Simulation summary

ordered ScTe₀.₅S₀.₅ (No. 194)
functional: LAK
energy of formation: -1.58 eV/atom

Rb₄HICl₂ (No. 65)
functional: MACE-MPA-0 (machine-learned potential)
energy of formation: -1.46 eV/atom

RuPdZn2 (P4/mmm)
functional: DFT (PBEsol)
energy of formation: -0.20 eV/atom

InGa₃AlAs₂Sb₃ (No. 8)
functional: r2SCAN+rVV10
energy of formation: -0.27 eV/atom

NaCd₂AlS₄ (No. 121)
functional: vdW-DF3-opt2
energy of formation: -1.01 eV/atom

CaNiAu (No. 74)
functional: MS-PBEl
remark: doubtful: it includes the strain energy of another functional's geometry
energy of formation: -0.42 eV/atom

TiCr₅ (No. 12)
functional: RPA@r2SCAN
energy of formation: 0.00 eV/atom

Rb₂SeI₆ (No. 225)
functional: DFT (r2SCAN)
energy of formation: -0.94 eV/atom